Calculated properties

hexagonal silicon nitride (11$\bar{2}$0)/cubic barium oxide (100), fit 2
functional: r²SCAN+rVV10 with HSE06 band edges
hole barrier from Si$_{3}$N$_{4}$ into BaO: 0.149 eV
electron barrier from BaO into Si$_{3}$N$_{4}$: 2.71 eV

cubic carbon(111)/rhombohedral Te$_{4}$O$_{9}$(0001)
functional: r²SCAN+rVV10
shortest interatomic distance across the interface: 1.38 Å